Q: What does CCSD(T)//ωB97X-D3(BJ) give for the gas-phase dissociative ionization e⁻ + GaHI2 → GaHI + I⁺ + 2 e⁻ (remark: not checked against measurements)?
A: The thermodynamic energy threshold E_thr at 0 K is 13.27 eV.

Task: estimate the RPBE on r2SCAN+rVV10 geometries result for Sb adatom on free-standing monovacancy graphene (one C atom missing) (remark: the same calculation in r2SCAN+rVV10 missed its lab check).
Answer: binding energy at the most stable site, relative to the free atom (positive = bound) 4.42 eV, energy of the transition state for crossing the sheet, with the free atom as zero 1.32 eV, ΔE_min (ref. adatom on pristine sheet) -4.51 eV and transition-state energy for passing through the sheet, relative to an adatom on the pristine sheet 1.23 eV